Computed values

Q: What does WC give for the FeB-type hafnium monosilicide (100) surface (6.8 Å film)?
A: The work function φ is 2.91 eV.

Q: What does rVV10 give for a Pb-for-Ga substitution (PbGa) in In3GaSe3S [#156] (1 in 4)?
A: The substitution energy is 1.14 eV.

Task: estimate the DFT (r2SCAN) result for the (100) surface of Li3SbO4 [I4/mmm] (8.3 Å film).
Answer: γ_surf 0.68 J m-2

Q: What does PBEsol0 give for a P-for-Se substitution (PSe) (site 2 of 3) in SnSSe [#156] (1 in 12)?
A: The computed gap between the highest occupied and lowest unoccupied levels is 0.418 eV and the maximum site-projected spin moment is 0.217 μB.

Q: What does HSE06@PBE give for the (0001) surface of alpha-quartz GeO2 [P3121] (11.2 Å film)?
A: The electron affinity χ is 4.62 eV.

Task: estimate the DFT-PBE result for Zn4Te3Se [#215].
Answer: effective mass of electrons 0.08 m_e

Task: estimate the DFT-PBE result for the B20 nickel monosilicide (001) surface [#198] (4.5 Å film).
Answer: work function φ 4.73 eV
In the lab, NiSi (Pnma) shows a work function of 4.82 eV.

Task: estimate the DFT (r2SCAN) result for the TiSi2-type titanium digermanide (001) surface (11.0 Å film).
Answer: work function φ 4.17 eV

Task: estimate the PBE+D3(BJ) result for an isolated sheet of NdLaBr4 [#12] (1 layer).
Answer: magnetization M 0.72 μ_B/atom

Task: estimate the MS2 result for an isolated sheet of Sn2GeZnO4 [#6] (2 layers) (remark: doubtful).
Answer: E_vac − E_VBM 4.09 eV

Q: What does HSE06@PBE give for rutile hafnia?
A: The computed band gap E_g is 5.73 eV.
Experiment gives HfO2 (phase not stated) a band gap of 5.65 eV (300 K).

Q: What does DFT (r2SCAN) give for a Pb-for-Al substitution (PbAl) in W2AlGaB2 [#5] (1 in 5)?
A: The density of states within about 0.4 eV of the Fermi energy is 0.216 states/eV per atom.